Calculated properties

[DFT (PBEsol)] Sr3NiN2O in P4/mmm: max. atomic spin moment ms = 0.929 Bohr magnetons
[r2SCAN meta-GGA] delafossite CuFeO₂ in R-3m, no. 166: max. atomic spin moment ms = 4.102 Bohr magnetons [observed: ordered moment = 4.4 μB (delafosite, for Fe)]
[HSEsol] Tl2MnSnTe4 in I-42m, +2% biaxial strain in the (001) plane: max. atomic spin moment ms = 4.476 Bohr magnetons
[WC] Ba2MnN3 in P-1: max. atomic spin moment ms = 0.457 Bohr magnetons
[PBEsol+SOC] Ca₂MnBr₆ in R-3, no. 148: max. atomic spin moment ms = 4.410 Bohr magnetons, max. abs. orbital moment on a single atom = 0.011 Bohr magnetons
[HSE06 hybrid DFT] Ca₂V₃O₈ in C2/m, no. 12, (001) biaxial strain, ε = +0.75%: max. atomic spin moment ms = 0.851 Bohr magnetons, strain energy Es = 0.756 meV/atom, direction-averaged in-plane stress σip (positive for tension) = 1.308 GPa
[rev-vdW-DF2] Cr₂AlInSe₆ in Cm, no. 8, FM spin arrangement: max. atomic spin moment ms = 2.967 Bohr magnetons
[mTASK] C₈H₂₀AsLiO₄ in C2/c, no. 15, at 12 GPa: max. atomic spin moment ms = 0.848 Bohr magnetons